| crystal | symmetry | theory | magnetization [T] | electron spin polarisation at εF [%] |
|---|---|---|---|---|
| Co4In | I4/m, tetragonal | r2SCAN | 1.24 | -57 |
| Ag3MnI2F6 | C2/m, monoclinic | r2SCAN+U | 0.14 | 19 |